First-principles data

KO₅V₃ (P2₁) by r2SCANh -> electronic band gap (r2SCANh hybrid meta-GGA) 1.92 eV, r²SCANh direct–fundamental gap difference 0.13 eV
Ca5V4O9 (I4/mmm) by r2SCANh -> electronic band gap (r2SCANh hybrid meta-GGA) 3.07 eV
CsRb2Rh (Fm-3m) by r2SCANh -> electronic band gap (r2SCANh hybrid meta-GGA) 0.77 eV
O₆ThV₂ (C2/m) by r2SCANh -> electronic band gap (r2SCANh hybrid meta-GGA) 2.29 eV, r²SCANh direct–fundamental gap difference 0.00 eV
TaRuSb (F-43m) by r2SCANh -> electronic band gap (r2SCANh hybrid meta-GGA) 1.36 eV
Mn₃O₅ (P2/m) by r2SCANh -> electronic band gap (r2SCANh hybrid meta-GGA) 1.68 eV, r²SCANh direct–fundamental gap difference 0.13 eV
Cl₂O₆Te₅Th₆ (I4mm) by r2SCANh -> electronic band gap (r2SCANh hybrid meta-GGA) 0.90 eV
Fe₂Mn₃Se₆ (P31m) by r2SCANh -> electronic band gap (r2SCANh hybrid meta-GGA) 1.50 eV, r²SCANh direct–fundamental gap difference 0.09 eV